First-principles data

| formula | case | functional | remark | log₁₀ of the net reaction rate per surface site (s⁻¹) at 250 °C, side reactions ignored | log₁₀ of the net reaction rate per surface site (s⁻¹) at 400 °C, side reactions ignored | log₁₀ of the net reaction rate per surface site (s⁻¹) at 550 °C, side reactions ignored |
|---|---|---|---|---|---|---|
| a-SiO2 with a surface OH coverage of 4.1 per nm² | reaction O-H* + MoCl5 → O-MoCl4* + HCl at a full inhibitor layer of trimethoxy(phenyl)silane (bound by SiPh(OMe)3 + H* → SiC8H11O2* + CH4O; 2.1 per nm²), 10 Pa gas pressure, 1.45 nm² cell | transition-state theory on HSE06-D3(BJ)//r2SCAN+rVV10 | not checked against measurements; an unconfirmed saddle; one patch of a glass that a learned potential made; the slab has a lower form; with estimated vibrations | -2.6 | -2.2 | -2.0 |